First-principles data

Task: estimate the PBE+D3(BJ) result for a nanosheet of InS in P63/mmc, No. 194 (2-layer stack).
Answer: directionally averaged hole effective mass (harmonic mean) 3.364 m_e

Q: What does GGA-PBEsol give for ordered Cd0.4Hg0.2Zn0.4Se0.8S0.2 in Cm, No. 8?
A: The directionally averaged hole effective mass (harmonic mean) is 0.140 m_e and the alloy formation enthalpy from the Cm parent compounds Cd2HgZn2S5 and Cd2HgZn2Se5 is 1.883 meV atom⁻¹.

Task: estimate the GGA-PBE result for Na2TaNbO6 in R3 (remark: doubtful).
Answer: directionally averaged hole effective mass (harmonic mean) 4.683 m_e

Task: estimate the GGA-PBE result for HfSnC2 in Cm, No. 8 (remark: doubtful).
Answer: directionally averaged hole effective mass (harmonic mean) 2.889 m_e

Q: What does r2SCAN+D3(BJ) give for ordered Al0.5In0.5GaO3 in Cm, No. 8 (remark: doubtful)?
A: The directionally averaged hole effective mass (harmonic mean) is 0.891 m_e.

Q: What does LDA (VWN) give for CaFCl in P3m1, No. 156?
A: The directionally averaged hole effective mass (harmonic mean) is 2.177 m_e.

Task: estimate the non-SCC DFTB+LJ (tight binding) result for a nanosheet of 3R-MoS2 (4-layer stack).
Answer: directionally averaged hole effective mass (harmonic mean) 0.586 m_e

Task: estimate the GGA-PBE result for NaLiCl2 in P4/mmm (remark: doubtful).
Answer: directionally averaged hole effective mass (harmonic mean) 1.207 m_e

Task: estimate the r2SCAN meta-GGA result for Al5P2As3 in R3m.
Answer: directionally averaged hole effective mass (harmonic mean) 0.345 m_e

Q: What does GGA-PBEsol give for NaBiTi2O6 in R3, No. 146?
A: The directionally averaged hole effective mass (harmonic mean) is 2.142 m_e.

Task: estimate the PBE+D3(BJ) result for Bi3AsSb4Se6Te6 in Pm, No. 6 (remark: doubtful: the gap is so narrow that the bands may be inverted).
Answer: directionally averaged hole effective mass (harmonic mean) 0.128 m_e

Q: What does GGA-PBEsol give for ordered Cd0.5Hg0.5ZrS3 in R32, No. 155?
A: The directionally averaged hole effective mass (harmonic mean) is 0.852 m_e, the G_Hill is 26.12 GPa, the Young's modulus (Voigt–Reuss–Hill average) is 71.29 GPa, the maximum zone-centre vibrational frequency of the computational cell is 389.3 1/cm, the Poisson's ratio (Voigt–Reuss–Hill average) is 0.364 and the longitudinal acoustic velocity (polycrystalline average) is 4.862 km/s.

Q: What does GGA-PBE give for wurtzite-stannite Cu2MnSiS4 (remark: doubtful)?
A: The directionally averaged hole effective mass (harmonic mean) is 0.658 m_e.

Q: What does SCAN give for a nanosheet of BiSbTe3 in R3m, No. 160 (2-layer stack)?
A: The directionally averaged hole effective mass (harmonic mean) is 0.186 m_e.

Task: estimate the GGA-PBE result for ordered PbS0.5Se0.5 in Cm, No. 8.
Answer: directionally averaged hole effective mass (harmonic mean) 0.403 m_e, G_Hill 16.17 GPa, Young's modulus (Voigt–Reuss–Hill average) 40.71 GPa, Poisson's ratio (Voigt–Reuss–Hill average) 0.259, longitudinal acoustic velocity (polycrystalline average) 2.620 km/s and isotropic aggregate VS 1.495 km/s

Task: estimate the GGA-PBE result for Li2AgNbS4 in P-42m, No. 111 (remark: doubtful).
Answer: directionally averaged hole effective mass (harmonic mean) 1.538 m_e